Calculated properties

According to r2SCAN meta-GGA, Y₆Ru₅Au [Immm] has a mean net atomic charge of Y from Bader analysis of 1.54 e, a mean net atomic charge of Ru from Bader analysis of -1.54 e and a mean net atomic charge of Au from Bader analysis of -1.54 e.
At the r²SCAN+U level, AgV(SO₄)₂ [R3̄] shows a mean net atomic charge of Ag from Bader analysis of 0.81 e, a mean net atomic charge of V from Bader analysis of 2.08 e, a mean net atomic charge of S from Bader analysis of 4.09 e and a mean net atomic charge of O from Bader analysis of -1.38 e.
According to r²SCAN+rVV10, CsBeGaI₄ [P2₁/m] has a mean net atomic charge of Cs from Bader analysis of 0.83 e, a mean net atomic charge of Be from Bader analysis of 1.62 e, a mean net atomic charge of Ga from Bader analysis of 0.60 e and a mean net atomic charge of I from Bader analysis of -0.76 e.
According to r2SCAN meta-GGA, Rh₂Pt₄Sb [C2/m] has a mean net atomic charge of Rh from Bader analysis of -0.04 e, a mean net atomic charge of Pt from Bader analysis of -0.21 e and a mean net atomic charge of Sb from Bader analysis of 0.90 e.
At the r2SCAN meta-GGA level, SrCo₄Si₆ [I4̄2m] shows a mean net atomic charge of Sr from Bader analysis of 1.26 e, a mean net atomic charge of Co from Bader analysis of -0.67 e and a mean net atomic charge of Si from Bader analysis of 0.24 e.
According to r2SCAN meta-GGA, TiSnO4 [I41md] has a mean net atomic charge of Ti from Bader analysis of 2.40 e, a mean net atomic charge of Sn from Bader analysis of 2.63 e and a mean net atomic charge of O from Bader analysis of -1.26 e.
According to r2SCAN meta-GGA, ordered Sr₀.₅Ca₀.₅PdAs [P3̄m1] has a mean net atomic charge of Sr from Bader analysis of 1.44 e, a mean net atomic charge of Ca from Bader analysis of 1.46 e, a mean net atomic charge of Pd from Bader analysis of -0.62 e and a mean net atomic charge of As from Bader analysis of -0.83 e.
At the r²SCAN+rVV10 level, RhClF8 [P-1] shows a mean net atomic charge of Rh from Bader analysis of 2.27 e, a mean net atomic charge of Cl from Bader analysis of 1.44 e and a mean net atomic charge of F from Bader analysis of -0.46 e.